Calculated properties

A free-standing 0.71 nm thick (0001) film of WC (P-6m2) (5 atomic layers, both faces W-terminated, with 6.8 H atoms/nm² adsorbed in an ordered layer on the top face, 300 K, current along [11-20]) was studied in PBEsol + non-self-consistent spin-orbit coupling on rescaled r2SCAN geometries (remark: not checked against measurements), where its ballistic conductance per width equals 6.00 G₀/nm, its ballistic conductance per cross-sectional area equals 0.658 ×10¹⁵ S/m², its ratio to the bulk's ballistic conductance per area equals 2.20, its ratio to the bulk's conductivity (at the same constant relaxation time) equals 1.76 and its ratio to the clean film's ballistic conductance (along the same crystal direction) equals 0.982.